DFT results

[r2SCAN+rVV10] bilayer of PtSSe (S-Pt-Se from the bottom) on PtSSe (Se-Pt-S from the bottom) in AcB BcA stacking, stacking written from the bottom layer up, anion sites capitalized (remark: not checked against measurements): energy relative to AcB CaB stacking = 114.63 meV per unit cell, van der Waals gap (distance between facing atomic planes) = 3.719 Å